Simulation summary

At the r²SCAN level, slip by 1/6[11-2] on (111) in CdTe (space group F-43m) (in the glide set, under 3% compressive strain along the plane's normal, counting the work against that constant stress) shows a magnitude of the slip displacement vector of 2.677 Å. According to r²SCAN, shear displacement of 1/6[11-2] across the (111) slip plane in AlSb (space group F-43m) (in the glide set, with 10×10²⁰ free electrons per cm³) has a magnitude of the slip displacement vector of 2.522 Å. According to r²SCAN, shear displacement of 1/2[1-10] across the (111) slip plane in BN (space group F-43m) (in the shuffle set, with 10×10²⁰ free holes per cm³) has a magnitude of the slip displacement vector of 2.552 Å. According to r²SCAN, shear displacement of 1/2[1-10] across the (110) slip plane in Ge (space group Fd-3m) has a magnitude of the slip displacement vector of 4.014 Å. At the r²SCAN level, shear displacement of 1/6[11-2] across the (111) slip plane in Si (space group Fd-3m) (in the glide set) shows a magnitude of the slip displacement vector of 2.223 Å.